{"formula": "shorted FeCAP made of (001)-oriented Pca21 Hf0.5Zr0.5O2 and W(110) electrodes", "case": "8 cation planes thick, ordered alloy, bcc W strained to fit the film, abrupt single-domain model, polarization counted from cubic fluorite, with Ta in place of the metal of the electrode's first plane at its top interface, polarized toward the top interface, at the interface that the polarization points toward", "xc": "r²SCAN+rVV10", "remark": "not checked against measurements", "2D density of O(film)···Ta(electrode) close contacts [per nm²]": 12.6, "minimum O(film)–Ta(electrode) interatomic distance d_min [Å]": 2.04, "average O(film)–Ta(electrode) contact distance [Å]": 2.21, "2D density of Hf(film)···Ta(electrode) close contacts [per nm²]": 17.7, "minimum Hf(film)–Ta(electrode) interatomic distance d_min [Å]": 2.90, "average Hf(film)–Ta(electrode) contact distance [Å]": 3.49}